Computed values

## GdYCu2O2S2 (P4mm)
r²SCAN results
VB1–VB2 splitting in the spin channel of the VBM: 0.00 eV

## AgBIF4 (C2/m)
r2SCAN+rVV10 results
density-of-states mass of conduction electrons: 3.6 m_0
conduction-band effective DOS at 300 K: 1.7e+20 cm^-3
E_CB2 − E_CB1: 3.99 eV
mh: 1.1 m_0
mdh*: 3.6 m_0
Nv at 300 K: 1.7e+20 cm^-3

## Cs2KV3F12 (P-1)
r2SCAN+U results
C44: 22.7 GPa
C55: 20.6 GPa
C66: 21.9 GPa
C14: -0.1 GPa
C15: 3.8 GPa
C16: 3.3 GPa

## CsZnBe3F9 (P-6c2)
r2SCAN shifted to the HSE06 gap results
optical absorption edge at 1 μm⁻¹ (direct transitions only): 9.84 eV
calculated optical absorption onset relative to Eg: 0.92 eV
optical absorption edge at 10 μm⁻¹ (direct transitions only): 10.43 eV
optical absorption coefficient for vertical transitions at a wavelength of 589 nm: 0.00 per μm
ideal PCE at 0.5 μm absorber thickness (direct transitions only): 0.0 %